{"compound": "BiMg2Sr4P3", "space_group": "Cm", "method": "PET-OMat-S (machine-learned potential)", "bulk modulus B [GPa]": 39}